## lithium sulphate (Cmcm)
PET-MAD corrected by r²SCAN, by classical dynamics results
remark: the mean slope of a curved Arrhenius plot
activation energy of Li's diffusion with 2% of its sites empty, in dynamics under a potential corrected by DFT: 1.13 eV

## Li4TeO5 (P-1)
PET-MAD corrected by r²SCAN, by classical dynamics results
activation energy of Li's diffusion with 2% of its sites empty, in dynamics under a potential corrected by DFT: 0.42 eV